Relaxed structures from a DFT study of S at the Σ3 (112)[1-10] symmetric tilt grain boundary (coherent twin) in bcc W

They can include metastable forms and reference structures, such as a clean host or a free molecule. Learned potentials proposed many of the starting structures, and made any amorphous part.

A bicrystal and its third vector (SW119), relaxed in r2SCAN:
120
Lattice="8.9633 0 0.0045 4.4816 8.2333 0.003 0.013 0.0025 26.0338" pbc="T T T"
W 4.483 0.484 0.001
W 8.962 0.483 0.005
W 2.24 2.292 1.373
W 6.723 2.29 1.372
W 6.722 5.036 1.373
W 11.204 5.038 1.372
W 6.722 7.779 1.371
W 11.206 7.781 1.374
W 4.481 1.383 2.633
W 8.964 1.384 2.639
W 4.482 4.128 2.634
W 8.962 4.127 2.632
W 4.482 6.873 2.635
W 8.963 6.873 2.632
W 2.241 0.45 3.935
W 6.721 0.454 3.933
W 2.242 3.198 3.928
W 6.722 3.199 3.934
W 6.724 5.943 3.937
W 11.202 5.942 3.933
W 4.481 2.285 5.22
W 8.963 2.287 5.222
W 4.484 5.032 5.223
W 8.961 5.035 5.219
W 4.482 7.776 5.224
W 8.961 7.778 5.224
W 2.241 1.373 6.514
W 6.722 1.374 6.518
W 2.245 4.119 6.515
W 6.719 4.12 6.519
W 6.721 6.87 6.528
W 11.204 6.863 6.514
W 4.48 0.467 7.824
W 8.962 0.464 7.824
W 4.489 3.206 7.812
W 8.961 3.215 7.801
W 4.485 5.953 7.813
W 8.962 5.951 7.81
W 2.219 2.316 9.082
W 6.74 2.294 9.1
W 6.721 5.046 9.103
W 11.208 5.046 9.094
W 6.716 7.807 9.142
W 11.201 7.778 9.093
W 4.481 1.36 10.415
W 8.964 1.359 10.392
W 4.484 4.089 10.392
W 8.968 4.096 10.393
W 4.461 6.847 10.399
W 8.995 6.816 10.395
S 2.697 0.202 11.61
W 6.74 0.455 11.636
W 2.249 3.164 11.638
W 6.73 3.22 11.648
W 11.217 5.879 11.655
W 6.725 5.962 11.653
W 4.556 2.307 13.041
W 8.945 2.266 12.999
W 4.509 5.011 13.026
W 8.975 4.988 13.029
W 4.45 7.743 13.028
W 9.067 7.725 13.026
W 2.255 0.482 14.233
W 6.763 0.456 14.385
W 2.267 3.212 14.358
W 6.744 3.194 14.387
W 6.745 5.946 14.382
W 11.225 5.954 14.396
W 4.503 1.363 15.634
W 8.999 1.372 15.639
W 4.505 4.117 15.65
W 8.988 4.112 15.645
W 4.515 6.859 15.636
W 8.982 6.861 15.637
W 2.268 2.285 16.903
W 6.747 2.292 16.934
W 6.749 5.041 16.94
W 11.229 5.042 16.938
W 6.746 7.789 16.897
W 11.232 7.786 16.937
W 4.505 0.466 18.215
W 8.99 0.468 18.22
W 4.505 3.21 18.22
W 8.992 3.211 18.222
W 4.509 5.958 18.223
W 8.987 5.956 18.224
W 2.268 1.374 19.511
W 6.748 1.376 19.516
W 2.267 4.116 19.507
W 6.748 4.119 19.515
W 6.748 6.868 19.512
W 11.231 6.866 19.519
W 4.507 2.288 20.814
W 8.99 2.288 20.818
W 4.508 5.033 20.815
W 8.99 5.035 20.815
W 4.509 7.778 20.813
W 8.989 7.777 20.813
W 2.267 0.454 22.099
W 6.748 0.455 22.101
W 2.267 3.199 22.096
W 6.749 3.2 22.102
W 6.749 5.944 22.097
W 11.23 5.941 22.099
W 4.508 1.387 23.4
W 8.99 1.387 23.406
W 4.509 4.13 23.402
W 8.988 4.129 23.402
W 4.508 6.876 23.401
W 8.989 6.875 23.401
W 2.268 2.294 24.66
W 6.748 2.292 24.662
W 6.748 5.04 24.663
W 11.231 5.039 24.662
W 6.749 7.784 24.661
W 11.23 7.783 24.66
W 4.494 3.234 26.034
W 8.977 3.234 26.035
W 4.493 5.974 26.034
W 8.977 5.974 26.035
